Simulation summary

At the HSE06 + Boltzmann transport with a constant mean free path level, Ca5Au2 (space group C2/c) (r2SCAN structure, axes b < c < a) (remark: not checked against measurements) shows a transverse orbital magnetoresistance Δρ/ρ (averaged over three axes, with field times mean free path at 100 T nm) of 5.4 %, a transverse orbital magnetoresistance Δρ/ρ (averaged over three axes, with field times mean free path at 1000 T nm) of 98 %, a longitudinal orbital magnetoresistance Δρ/ρ (averaged over three axes, with field times mean free path at 100 T nm) of 3.6 % and a longitudinal orbital magnetoresistance Δρ/ρ (averaged over three axes, with field times mean free path at 1000 T nm) of 52 %.

According to r2SCAN+rVV10, the reaction Ga(CH3)3(g) → Ga(CH3)2* + CH3* (dissociative adsorption) at two top atoms that surface each other across a trough (bare Si and bare Si) on H/Si(110) surface, H-covered everywhere but the reaction site (lateral cell area of 1.25 nm²) (remark: not checked against measurements) has an adsorption energy before reaction (negative if bound) of -0.44 eV and a reaction energy (from the separated reactants to the product) of -2.86 eV.

According to scalar-relativistic ωB97M-V, an isolated neutral C–Cd atom pair (lowest state found, referenced to the free atoms) (remark: not checked against measurements) has an interaction energy (0.15 Å apart) of 9487.6 eV, an interaction energy (0.2 Å apart) of 5576.5 eV, an interaction energy (0.25 Å apart) of 3498.4 eV, an interaction energy (0.3 Å apart) of 2290.9 eV, an interaction energy (0.35 Å apart) of 1566.5 eV and an interaction energy (0.4 Å apart) of 1116.3 eV.

At the PBE0-D3(BJ)/SMD//B3LYP-D4 level, the transformation of H₂O plus GeH₄ into H₂ plus GeH₃(OH) under aqueous conditions (1 M undissociated species in pure water, implicit solvent only) (remark: checked against only a few measurements) shows a Gibbs energy of reaction at 25 °C of 7.2 kJ/mol.